First-principles data

amorphous InGaZnO4, Ga atom (bonded to 4 O at 1.85 to 1.86 Å), melt-quench model no. 2, without defects | HSE06 on r²SCAN geometries (remark: such values missed their lab check; a learned potential made the glass) | quadrupole coupling C_Q of ⁷¹Ga: 21.3 MHz
amorphous Ga2O3, Ga atom (bonded to 5 O; 3.58 Å from the defect) at an O vacancy holding one H (charge +1; as H on metal; the missing O was bonded to 3 Ga; nearest metals Ga at 1.7 Å, Ga at 2.5 Å, Ga at 2.6 Å, Ga at 3.6 Å and Ga at 3.6 Å) | LAK on r²SCAN geometries (remark: such values missed their lab check; a learned potential made the glass; includes a lasting rearrangement of the glass) | quadrupole coupling C_Q of ⁷¹Ga: -17.1 MHz
amorphous In-Ga-Zn oxide (In:Ga:Zn = 1:3:2), Ga atom (bonded to 4 O; 3.64 Å from the defect) at interstitial H (charge +1; as a hydroxyl; nearest metals Ga at 2.3 Å, Zn at 2.4 Å, Zn at 2.7 Å, Zn at 2.7 Å and Ga at 3.2 Å) | LAK on r²SCAN geometries (remark: such values missed their lab check; a learned potential made the glass) | quadrupole coupling C_Q of ⁷¹Ga: 20.9 MHz
amorphous Ga-Zn-O with Ga:Zn = 1:2, Ga atom (bonded to 4 O at 1.83 to 1.88 Å) (the 3rd highest in coupling of 3 such), melt-quench model no. 2, without defects | r2SCAN (remark: such values missed their lab check; a learned potential made the glass) | quadrupole coupling C_Q of ⁷¹Ga: -10.7 MHz | field-gradient asymmetry η: 0.33
amorphous In-Ga-O with In:Ga = 1:1, Ga atom (neighbours O at 1.83, 1.86 and 1.89 Å; H at 1.58 Å; nearest metal Ga at 2.90 Å; 1.58 Å from the defect) at an O vacancy holding two H (charge +2; as one H on metal and a hydroxyl; the missing O was bonded to 1 In and 2 Ga; nearest metals Ga at 1.6 Å, In at 2.1 Å, Ga at 2.7 Å, Ga at 3.0 Å and In at 3.2 Å) | HSE06 on r²SCAN geometries (remark: such values missed their lab check; a learned potential made the glass; the sign means little, as η is near 1) | quadrupole coupling C_Q of ⁷¹Ga: -14.2 MHz | field-gradient asymmetry η: 0.92